According to LDA, ScGa2Al2N5 [C2/m] has a calculated band gap of 2.0 eV. At the PBEsol level, Ag2In [P63/mmc] shows a formation energy of 0.0 eV per atom. At the LDA level, Ti2Te3 [P-31c, no. 163] (-0.8% axial strain in the [0001] direction) shows a density of states within about 0.4 eV of the Fermi level of 0.809 states/eV per atom. According to r²SCAN, L12 Fe3Ga has a net magnetic moment of 1.8 μB per atom. At the PBE level, Mg3Zn4O7 [R3m, no. 160] (+2% (11-20) biaxial strain) shows a mean electron effective mass of 0.24 electron masses. According to PBE, MnSnN2 [C2/m, no. 12] (+2.4% (010) biaxial strain) has a volume of 12 Å³ per atom. According to PET-OMAD-S (machine-learned potential), WRu3 [R-3m, no. 166] has a volume of 14 Å³ per atom. At the PBE level, ordered Hf0.4Zr0.6O2 [R-3m, no. 166] (-3% axial strain along [0001] at fixed cross-section) shows a mean electron effective mass of 0.88 electron masses.